DFT results

Crystal	Space group	System	Functional	Remark	Result
monoclinic La$_2$ScInO$_6$	#14	at 9 gigapascals	HSE06	-	calculated lowest direct bandgap 5.654 eV
tetragonal LuMn$_2$Sn$_2$	#139	-	r2SCAN	not the ground state	density of electronic states g(E) within roughly 0.2 eV on either side of the Fermi level 0.650 states/eV per atom; maximum local spin moment 3.854 Bohr magnetons
tetragonal WIrNi$_2$	#139	fixed WCoNi$_2$ cell	r2SCAN	-	magnetic moment 0.00 μB/atom
UTi2O6	C2/m	-	PBEsol	doubtful	density of electronic states g(E) within roughly 0.2 eV on either side of the Fermi level 0.856 states/eV per atom; spin polarization ratio near the Fermi energy 95.74 %
cubic HfMnIrSn	#216	-	BLYP	-	longitudinal wave velocity of the polycrystalline aggregate 4.672 km s⁻¹; v$_t$ (polycrystal) 2.490 km s⁻¹; θ$_D$ from elastic constants 321.0 K
tetragonal PbHgS$_2$	#123	-	LDA	-	E$_f$ -0.36 eV per atom
thiourea (CH$_4$N$_2$S) phase VI	-	at 6 gigapascals	HSE06+D3	-	calculated energy band gap 3.97 eV
tetragonal Ca$_2$ZnWO$_6$	#87	-	PBEsol	-	calculated lowest direct bandgap 2.974 eV
tetragonal Mg$_2$Ti$_2$Ir$_2$InAl	#115	biaxial ε$_∥$ = -1%, (001) plane	HSE06	-	calculated energy band gap 1.18 eV
tetragonal Zn$_2$SnMg$_2$Se$_5$	#107	-	r2SCAN	-	mean atomic volume 21.4 Å3/atom
ZrTiIr6	Fm-3m	-	r2SCAN	-	calculated energy band gap 0.00 eV
Cd2Mn2SSe3	P1	+1.2% uniaxial strain along [001]	PET-OMat-S+D3(BJ) (machine-learned potential)	-	mean atomic volume 25.7 Å3/atom